GaInO₄Zn [P2/m], Ti(Ga), Ga and Zn ordered in rows, charge +1, atom: Zn with 5 O at 1.95 to 2.46 Å, 3.3 Å from the defect by HSE06 ΔSCF on r2SCAN geometries (remark: such values missed their lab check, which had only other elements) → core-level Zn 2p binding-energy shift (relative to the perfect crystal) 0.47 eV